PbSnSe₄ (P4₁22) by DFT-r2SCAN -> bulk modulus B0 32 GPa
alpha-tungsten(VI) oxide(101) slab (P4/nmm) by r2SCAN+rVV10 -> specific surface energy 0.6 J m-2
K₂CuV₂O₇(201) slab (P-42₁m) by r2SCAN+rVV10 -> specific surface energy 0.5 J m-2
CdMnO₂ (I-42d) by r2SCAN+U -> largest atom-resolved magnetic moment 4.02 μ_B, spontaneous magnetization 0.00 T, energy by which FM order is favored over the best competing order -61 meV per magnetic atom